First-principles data

Cu4HfGeO8 (C2/m) / GGA-PBEsol / formation enthalpy -1.35 eV/atom